Computed values

crystal  symmetry  case  theory  remark  result
ZnSiPSb  Cc, monoclinic  +1.5% biaxial strain in the (001) plane, other dimensions held  DFT (PBEsol)  doubtful  static k value 16.2
Rb$_{2}$KTlI$_{4}$  P2/m, monoclinic  -  N12  -  formation enthalpy -1.23 eV per atom
Ni$_{2}$MnCu  C2/c, monoclinic  -  DFT (PBEsol)  not the ground state  V/N 11.2 Å³/atom
CoPdPt$_{2}$N  P4/mmm, tetragonal  -  DFT (PBEsol)  -  V/N 12.7 Å³/atom
Ag$_{2}$SbS$_{3}$  Imm2, orthorhombic  -  r2SCAN meta-GGA  without LO-TO splitting  highest Γ-point phonon frequency 330 cm^-1
Ru$_{2}$PtAl$_{3}$  Cmmm, orthorhombic  -  DFT (PBEsol)  -  bulk resistivity at room temperature 4.3 μΩ-cm
Fr₂AgInCl₆  No. 225  -  HLE16  -  ⟨ε$_{∞}$⟩ 2.751; zero-frequency electronic refractive index (directional average) 1.659; n$_{e}$ − n$_{o}$ 0.000
Pb3SiO6  R-3  -  MACE-MPA-0 (machine-learned potential)  -  c$_{44}$ 39.33 GPa; Poisson's ratio (Voigt–Reuss–Hill average) 0.351; isotropic aggregate V$_{P}$ 4.453 km s⁻¹; transverse wave speed c$_{T}$ in a polycrystalline solid 2.133 km s⁻¹; θ$_{D}$ from elastic constants 302.6 K
PbAg$_{2}$Se$_{2}$  P-3m1, trigonal  -  DFT-LDA  -  V/N 22.8 Å³/atom
WNb  P2$_{1}$/m, monoclinic  -  SCAN+rVV10  -  V/N 16.5 Å³/atom
CsScTe2  P63/mmc  -  BEEF-vdW  without LO-TO splitting  highest Γ-point phonon frequency 220 cm^-1
LaGaSi  Pmmm, orthorhombic  -  HSE12+SOC  -  theoretical band-gap energy 0.00 eV
ordered Fe$_{2}$Sb$_{0.25}$As$_{0.5}$P$_{0.25}$  Imm2, orthorhombic  -  SevenNet-l3i5 (machine-learned potential)  -  maximum phonon frequency at Γ (simulation cell) 355.6 cm^-1; excess enthalpy over a mechanical mixture of Imma Fe$_{4}$SbAs and Imma Fe$_{4}$AsP 10.41 meV per atom
SrPtGa  P6$_{3}$/mmc, hexagonal  -  SevenNet-l3i5 (machine-learned potential)  -  c$_{44}$ 18.96 GPa; Poisson's ratio (Voigt–Reuss–Hill average) 0.391; isotropic aggregate V$_{P}$ 3.203 km s⁻¹; transverse wave speed c$_{T}$ in a polycrystalline solid 1.356 km s⁻¹; θ$_{D}$ from elastic constants 156.3 K
Ge$_{4}$C  R3m, rhombohedral  +1% biaxial strain in the (0001) plane  HSE06 hybrid DFT  -  theoretical band-gap energy 0.00 eV
CaMg$_{2}$Ag$_{4}$  I4/mmm, tetragonal  -  DFT-LDA  -  V/N 18.9 Å³/atom
K2TlVSe4  I-42m  +1% uniaxial strain along [001]  r2SCAN meta-GGA  -  strain energy per atom 0.476 meV per atom; uniaxial stress σ (positive in tension) 0.492 GPa
LiGaSTe  Cc, monoclinic  -  DFT (PBEsol)  -  modulus of rigidity (Hill average) 16.39 GPa; modulus of elasticity (Hill average) 42.79 GPa; Poisson's ratio (Voigt–Reuss–Hill average) 0.306; isotropic aggregate V$_{P}$ 3.795 km s⁻¹; transverse wave speed c$_{T}$ in a polycrystalline solid 2.008 km s⁻¹
CuNiGe$_{3}$O$_{8}$  Cm, monoclinic  -  r²SCAN+rVV10  -  V/N 10.1 Å³/atom
Sb$_{3}$AsO$_{2}$S$_{4}$  Cm, monoclinic  -  MACE-MPA-0+D3(BJ) (machine-learned potential)  -  V/N 20.4 Å³/atom
LiLuSi$_{2}$O$_{6}$  R-3, rhombohedral  -  r2SCAN meta-GGA  -  electron effective mass 0.62 m0
BeCd$_{3}$SeTe$_{3}$  P3m1, trigonal  -  r2SCAN meta-GGA  -  lowest Γ-point phonon frequency excluding acoustic modes (imaginary reported as negative) 23.89 cm^-1; average lattice thermal conductivity at 300 K 3.623 W m⁻¹ K⁻¹; lattice thermal conductivity perpendicular to the c axis at 300 K 3.816 W m⁻¹ K⁻¹; κ$_{L}$ along the c axis at 300 K 3.235 W m⁻¹ K⁻¹; isotopically pure lattice thermal conductivity κ$_{pure}$ at 300 K, averaged over x, y and z 3.684 W m⁻¹ K⁻¹
FeNiPt8  P2/m  -  PET-OMat-S (machine-learned potential)  -  bulk modulus B 210 GPa
YNiGe  P4/nmm, tetragonal  -  DFT (PBEsol)  -  c-axis resistivity scaling figure of merit (ρ$_{0λ}$) 20.15 10⁻¹⁶ Ω m²; Poisson's ratio (Voigt–Reuss–Hill average) 0.285; isotropic aggregate V$_{P}$ 4.956 km s⁻¹; transverse wave speed c$_{T}$ in a polycrystalline solid 2.719 km s⁻¹; θ$_{D}$ from elastic constants 344.9 K